1. Hf2Ti2VN5 (R-3m): GGA-PBEsol lattice parameter a 3.050 Å, lattice parameter c 37.16 Å
2. UPd5Al2 (I4/mmm): GGA-PBEsol lattice parameter a 4.126 Å, lattice parameter c 14.68 Å
3. InB2P2As (P3m1), Se-on-As substitution, substitution level 1/4: r²SCAN lattice parameter a 3.562 Å, lattice parameter c 9.105 Å, average nearest-neighbor distance at the 4-coordinate dopant site 2.257 Å, volumetric strain based on volume per atom 0.839 %
4. MgHfZn2 (Fm-3m), Cd-on-Mg substitution, substitution level 1/8: r²SCAN lattice parameter a 6.498 Å, average nearest-neighbor distance at the 8-coordinate dopant site 2.836 Å, volumetric strain based on volume per atom 0.100 %
5. Te3Se4 (C2/m), Sb-on-Se substitution (4-fold site), substitution level 1/20: r²SCAN+D3(BJ) lattice parameter a 12.82 Å, lattice parameter b 3.898 Å, lattice parameter c 9.368 Å, average nearest-neighbor distance at the 4-coordinate dopant site 2.944 Å, volumetric strain based on volume per atom 2.592 %
6. RhCo6Pt (P4/mmm): GGA-PBEsol lattice parameter a 3.580 Å, lattice parameter c 7.177 Å, density 11.76 g/cm³, mean nearest-neighbor separation 2.524 Å, mean bond length at the Pt site for 12-fold coordination 2.542 Å
7. V5Pd7 (C2/m): r²SCAN lattice parameter a 8.643 Å, lattice parameter b 3.811 Å, lattice parameter c 10.80 Å, density 9.854 g/cm³, mean nearest-neighbor separation 2.638 Å, lattice parameter β (conventional cell) 108.7 degrees
8. Co2Pd3Ni2 (R3m): GGA-PBEsol lattice parameter a 2.620 Å, lattice parameter c 43.91 Å, density 10.58 g/cm³, mean nearest-neighbor separation 2.523 Å, minimum nearest-neighbour distance 2.423 Å
9. Ga6AlP7 (Imm2), Si-on-P substitution (site 4 of 4), substitution level 1/14: r²SCAN lattice parameter a 3.854 Å, lattice parameter b 27.17 Å, lattice parameter c 5.470 Å, average nearest-neighbor distance at the 4-coordinate dopant site 2.405 Å, volumetric strain based on volume per atom 0.767 %
10. Nb2MoAl3N6 (P3m1): r²SCAN lattice parameter a 3.097 Å, lattice parameter c 16.80 Å
11. Ta3W2Mo (Cmmm), Ag-on-Mo substitution, with 25% silver: r²SCAN lattice parameter a 4.569 Å, lattice parameter b 13.71 Å, lattice parameter c 6.449 Å, average nearest-neighbor distance at the 8-coordinate dopant site 2.847 Å, volumetric strain based on volume per atom 0.603 %
12. Ti6V2CN3 (Cm), Pb-on-Ti substitution (site 1 of 6), substitution level 1/18: r²SCAN lattice parameter a 9.800 Å, lattice parameter b 4.015 Å, lattice parameter c 8.595 Å, average nearest-neighbor distance at the 3-coordinate dopant site 2.488 Å, volumetric strain based on volume per atom 2.370 %
13. Fe2NiGa (I4/mmm): GGA-PBEsol lattice parameter a 3.473 Å, lattice parameter c 7.521 Å, density 8.788 g/cm³, mean nearest-neighbor separation 2.456 Å, minimum nearest-neighbour distance 2.456 Å
14. Ga2AlBN4 (P-42m), Si substituting for B, 1 in 4: r²SCAN lattice parameter a 4.280 Å, lattice parameter c 4.302 Å, average nearest-neighbor distance at the 4-coordinate dopant site 1.777 Å, volumetric strain based on volume per atom 2.797 %
15. ScAl2N3 (I-4m2), Sn-on-Al substitution, substitution level 1/10: r²SCAN lattice parameter a 3.228 Å, lattice parameter c 13.80 Å, average nearest-neighbor distance at the 4-coordinate dopant site 2.081 Å, volumetric strain based on volume per atom 2.511 %
16. Co2AgAl (P-6m2), Pb-on-Ag substitution, substitution level 1/9: GGA-PBEsol lattice parameter a 2.695 Å, lattice parameter c 8.206 Å, average nearest-neighbor distance at the 12-coordinate dopant site 2.743 Å, volumetric strain based on volume per atom 1.772 %
17. Au3Cu (Pm-3m), As substituting for Au, 1 in 24: r²SCAN lattice parameter a 4.014 Å, average nearest-neighbor distance at the 12-coordinate dopant site 2.845 Å, volumetric strain based on volume per atom 0.131 %
18. SrPd12 (Immm), Cd-on-Pd substitution (site 2 of 3), substitution level 1/24: r²SCAN lattice parameter a 5.234 Å, lattice parameter b 9.141 Å, lattice parameter c 9.131 Å, average nearest-neighbor distance at the 14-coordinate dopant site 2.980 Å, volumetric strain based on volume per atom 0.903 %
19. wurtzite gallium monophosphide (P63mc), Li-on-Ga substitution, substitution level 1/18: r²SCAN lattice parameter a 3.834 Å, lattice parameter c 6.364 Å, average nearest-neighbor distance at the 4-coordinate dopant site 2.400 Å, volumetric strain based on volume per atom -0.009 %
20. LaGaSbBi (C2221), Te-on-Sb substitution, with 10% tellurium: r²SCAN lattice parameter a 4.486 Å, lattice parameter b 23.17 Å, lattice parameter c 4.488 Å, average nearest-neighbor distance at the 2-coordinate dopant site 3.007 Å, volumetric strain based on volume per atom 0.103 %
21. Sn2Ge7C3 (Cm), P-on-C substitution (site 2 of 3), substitution level 1/9: r²SCAN lattice parameter a 16.41 Å, lattice parameter b 3.806 Å, lattice parameter c 7.502 Å, average nearest-neighbor distance at the 4-coordinate dopant site 2.426 Å, volumetric strain based on volume per atom 3.064 %
22. NaAgF4 (Fmmm): r²SCAN lattice parameter a 7.739 Å, lattice parameter b 7.753 Å, lattice parameter c 10.42 Å
23. Ba2SrCaS4 (P2/m), P substituting for S (next to 3 Ba, 1 Ca and 2 Sr), 1 in 16: r²SCAN lattice parameter a 7.546 Å, lattice parameter b 4.368 Å, lattice parameter c 7.546 Å, average nearest-neighbor distance at the 6-coordinate dopant site 3.131 Å, volumetric strain based on volume per atom 0.625 %
24. In2AlAs3 (P63mc), Zn-on-In substitution (site 1 of 2), substitution level 1/16: r²SCAN lattice parameter a 4.180 Å, lattice parameter c 20.79 Å, average nearest-neighbor distance at the 4-coordinate dopant site 2.469 Å, volumetric strain based on volume per atom -1.153 %
25. VCl2I (Amm2), Hf-on-vanadium substitution, substitution level 1/8: r²SCAN+D3(BJ) lattice parameter a 6.135 Å, lattice parameter b 12.04 Å, lattice parameter c 6.444 Å, average nearest-neighbor distance at the 4-coordinate dopant site 2.453 Å, volumetric strain based on volume per atom 2.583 %
26. B4P2AsSb (P-4m2): r²SCAN lattice parameter a 3.368 Å, lattice parameter c 9.602 Å
27. PdFeTe2 (P-3m1), Cu-on-Pd substitution, substitution level 1/9: GGA-PBEsol (remark: doubtful) lattice parameter a 3.990 Å, lattice parameter c 5.473 Å, average nearest-neighbor distance at the 8-coordinate dopant site 2.731 Å, volumetric strain based on volume per atom 0.185 %
28. copper(II) tantalate (Imm2), Co-on-Cu substitution, substitution level 1/4: r²SCAN lattice parameter a 5.647 Å, lattice parameter b 7.438 Å, lattice parameter c 5.170 Å, average nearest-neighbor distance at the 5-coordinate dopant site 2.061 Å, volumetric strain based on volume per atom 0.002 %
29. titanium trisulphide (P21/m), Ni-on-Ti substitution, substitution level 1/8: r²SCAN+rVV10 lattice parameter a 5.020 Å, lattice parameter b 3.404 Å, lattice parameter c 8.817 Å, average nearest-neighbor distance at the 8-coordinate dopant site 2.584 Å, volumetric strain based on volume per atom 0.563 %
30. GdNiP (P63/mmc), Sb substituting for P, 1 in 12: GGA-PBEsol lattice parameter a 3.912 Å, lattice parameter c 15.47 Å, average nearest-neighbor distance at the 3-coordinate dopant site 2.433 Å, volumetric strain based on volume per atom 2.151 %
31. SrScCuSeTe2 (Cmcm): HSE lattice parameter a 4.195 Å, lattice parameter b 14.20 Å, lattice parameter c 10.46 Å, density 5.655 g/cm³, mean nearest-neighbor separation 2.689 Å, minimum nearest-neighbour distance 2.477 Å
32. chalcopyrite ZnGeSb2, Cd-on-Zn substitution, substitution level 1/8: r²SCAN lattice parameter a 6.161 Å, lattice parameter c 12.16 Å, average nearest-neighbor distance at the 4-coordinate dopant site 2.763 Å, volumetric strain based on volume per atom 1.348 %